r2SCAN + transition-state theory gives oxygen vacancy, low-density amorphous InGaZnO4, 5.24 g/cc (168-atom sample no. 1) (remark: a learned potential made the glass; not checked against measurements; corrected for the glass's own relaxation) an activation energy of the defect's diffusivity (charge +2, 100 to 400 °C) of 1.22 eV and a log10 of the diffusivity's Arrhenius prefactor in cm²/s (charge +2, 100 to 400 °C) of -2.3.